Calculated properties

According to Boltzmann transport with scattering in proportion to the density of states (r²SCAN's bands fitted to HSE06's, with spin-orbit coupling), 3R-AlAgO2 (temperature: 600, bands: hse06, doping: 21) has a thermoelectric power for 10²¹ electrons/cm³ at 600 K assuming a relaxation time inversely proportional to the density of states of -14 μV K⁻¹ and a Seebeck coefficient at 600 K and a hole concentration of 10²¹ cm⁻³ with a scattering rate proportional to the density of states of 227 μV K⁻¹.
At the r²SCAN+U level, the (100) surface of NiGeO3 (space group C2/m) shows an ionization potential (IP) of 6.86 eV.
According to rev-vdW-DF2, Hg3S2O7 (space group C2/c) has a ρ of 6.36 g/cm^3 and a formation energy ΔEcp relative to the most competing phases of 24 meV/atom.
According to r²SCAN, Ag4Pd5Sm (space group Cmmm) has a ρ of 10.89 g/cm^3, a formation energy ΔEcp relative to the most competing phases of 17 meV/atom and a density of states at the Fermi level of 0.23 per eV per atom.